{"compound": "amorphous InGaZnO4", "system": "O atom (bonded to 2 Ga and 1 Zn at 1.80 to 2.00 Å), defect-free, melt-quenched sample 4", "method": "r2SCAN", "remark": "such values missed their lab check; a learned potential made the glass", "nuclear quadrupole coupling constant C_Q of ¹⁷O [MHz]": 5.75, "η (EFG)": 0.26}